DFT results

## AlInP₂ [I4̄2d, No. 122], (001) biaxial strain, ε = +1.5%
LDA results
volume: 22.5 Å3/atom

## Ta₂PbO₆ [P4/mmm, No. 123], +2.25% uniaxial strain parallel to [001]
SevenNet-l3i5+D3(BJ) (machine-learned potential) results
E(ε) − E(0): 5.799 meV atom⁻¹
σ_uniaxial (tensile > 0): 5.546 GPa

## AuNi₄ [C2/m, No. 12]
r2SCAN+rVV10 results
density of states N(E) averaged over approximately EF ± 0.4 eV: 1.094 states/eV per atom
spin polarization near the Fermi level: -72.56 %
largest atomic spin magnetic moment: 0.835 μ_B

## ZnCdSn2P2As2 [C2], +2% uniaxial strain along [001]
HSE06 results
calculated energy gap: 0.83 eV

## Si₃Ge₇ [R3m, No. 160], (0001) biaxial strain, ε = -2%
AM05 results
E(ε) − E(0): 10.52 meV atom⁻¹
mean in-plane stress σ∥ (positive = tensile): -3.918 GPa

## RuAsSe [P2₁/c, No. 14]
r²SCAN results
Debye temperature ΘD from the average sound velocity: 451.3 K

## Rb₄SeTe [R3̄m, No. 166]
LDA results
remark: doubtful
directional harmonic mean hole mass ⟨1/mh*⟩⁻¹: 2.345 m₀

## MoO₃ [Pnna, No. 52]
HSE06 results
calculated energy gap: 3.13 eV
lab value: MoO3 (Pnma): optical gap = 3.05 eV (approximate)

## Zr₂SSeTe₂ [P3m1, No. 156], +1.6% uniaxial strain parallel to [112̄0]
r2SCAN+D3(BJ) results
volume: 27.5 Å3/atom

## TiZrSi₂ [Pmc2₁, No. 26]
PBEsol results
polycrystalline transverse sound velocity: 4.406 km/s
Debye temperature ΘD from the average sound velocity: 576.8 K

## Cu₄SSeTe₂ [P3m1, No. 156]
HSE06 results
volume: 21.5 Å3/atom

## ZrKCs₂OH₅ [I4mm, No. 107], -0.5% uniaxial strain parallel to [100]
PBEsol results
lowest zone-center optical phonon frequency (negative if imaginary): -114.8 cm-1
average electronic part of the relative permittivity: 3.342
static refractive index n(0) averaged over directions: 1.828